* CuCo5Ni2 (Cmmm), on the lattice of Pt2Co5Cu: LDA net magnetization 1.19 μB per atom
* ScSiO (R-3m): HSE06 (remark: doubtful: it includes the strain energy of another functional's geometry) ΔEf -2.20 eV atom⁻¹
* Nb2W3Ta2 (R-3m): PET-OMat-S (machine-learned potential) (remark: without LO-TO splitting) highest-frequency Γ mode without LO–TO splitting 215 cm-1
* Ni2RhW (P4/mmm): PBEsol lowest zone-center optical phonon frequency (negative if imaginary) 133.7 cm-1
* Li2GeF6 (P321): r²SCAN ΔEf -2.96 eV atom⁻¹
* ZnCu2SiTe3S (Pc): HSE06 computed lowest direct band-gap energy E_dir 1.244 eV, median optical transition energy 4.988 eV
* Co5Pt4 (I4/mmm): EAM (force field) lowest zone-center optical phonon frequency (negative if imaginary) 91.74 cm-1
* HfSc2SrO6 (P-6m2): PET-OMat-S (machine-learned potential) average volume per atom 14.5 Å3/atom